Compound & Symmetry & System & Theory & Tellurium–aluminum distance for the 4 closest aluminum neighbors [Å] & Stretching force constant between tellurium and each of its 4 nearest aluminum atoms [eV/Å²] \\
\hline
AlSb & F-43m & Te on Sb's site, charge +1 & DFT (r2SCAN) & 2.77 & 2.7 \\